DFT results

Calculations on PdB (Pnma) with hybrid DFT (HSE06) yield a computed band gap of 0.00 eV.
With hybrid DFT (HSE06), we obtain for ordered ScZr₁.₅Ti₁.₅P₂ (Pmm2) (1 + 1 superlattice) a computed band gap of 0.00 eV.
Calculations on PbSnSb₂O₄ICl (Amm2) (1 + 1 superlattice) with B1WC yield a computed band gap of 2.63 eV.
Calculations on Al₂CuRuCo (Pmn2₁) (2 + 2 superlattice) with DFT (r2SCAN) yield a computed band gap of 0.00 eV.
Calculations on ordered Mg₀.₅Zn₀.₅S₀.₅Se₀.₂₅Te₀.₂₅ (Pm) (2 + 2 superlattice) with DD-RSH-CAM yield a computed band gap of 2.56 eV.
With evGW0@r²SCAN, we obtain for In2BrCl (Pmmn) (2 + 2 superlattice) a computed band gap of 1.88 eV.
Calculations on Ir₃Ru₃V₂ (R-3m) (1 + 1 superlattice) with PBEsol+DMFT yield a computed band gap of 0.00 eV.
Calculations on WPtAl (P4/nmm) with DFT (r2SCAN) yield a computed band gap of 0.00 eV.